compound  space group  system  functional  remark  magnetic moment per atom [μB/atom]
Sr2NiWO6  I4/m  -  DFT (PBEsol)  -  0.20
VSn2PtS8  #164  in the ferromagnetic phase  TM  -  0.08
CoNiFe6  #65  +4.5% shear, axes [010] and [100]  DFT (r2SCAN)  -  2.34
MnCo  #123  -  rSCAN  not the ground state  2.54